Calculated properties

With rev-vdW-DF2, we obtain for K2PbSeTe (space group P21/m) (remark: doubtful: it includes the strain energy of another functional's geometry) a formation energy of -0.82 eV/atom.
With HSE06 hybrid DFT, we obtain for rhombohedral LaNa₂RbI₆ (space group R3) a computed smallest direct gap of 4.597 eV.
With PET-OMat-S (machine-learned potential), we obtain for orthorhombic AgPdSrBa (space group Amm2) (-1% biaxial strain in the (001) plane) a volume of 31.8 Å³/atom.
With r2SCAN meta-GGA, we obtain for rhombohedral SnPb₄Te₅ (space group R3̄m) a formation energy of -0.46 eV/atom.
Calculations on Bi2AsS (space group R-3m) with HSE06 hybrid DFT yield a lowest optical phonon at the zone centre (negative if imaginary) of -60.92 cm⁻¹.
Calculations on TaTiW8 (space group P-1) with DFT (PBEsol) yield a bulk modulus of 288 GPa.
With r2SCAN meta-GGA, we obtain for orthorhombic Al₂Ta (space group Cmmm) a lowest optical phonon at the zone centre (negative if imaginary) of 121.7 cm⁻¹.
Calculations on tetragonal YLiO₂ with r2SCAN meta-GGA yield a lowest optical phonon at the zone centre (negative if imaginary) of -56.08 cm⁻¹.